Calculated properties

Mo (Im-3m), random distribution of interstitial oxygen, 6.0 per 100 lattice sites / r²SCAN on PBEsol geometries (remark: not fully relaxed) / density of states at the Fermi level: 0.60 states/(eV atom)
Cu (Fm-3m), free-standing 0.72 nm thick (100) film, 4 atomic layers / r²SCAN / density of states at the Fermi level: 0.327 states/(eV atom)
Pd2Si (P-62m), random distribution of Si on the Pd sublattice, 3.2 per 100 lattice sites, or 5% of the Pd sites / PBEsol (remark: a cell changed shape, which a film might not allow) / density of states at the Fermi level: 0.19 states/(eV atom)
TiN (Fm-3m), random distribution of H on the N sublattice, 2.9 per 100 lattice sites, or 6% of the N sites / PBEsol / density of states at the Fermi level: 0.40 states/(eV atom)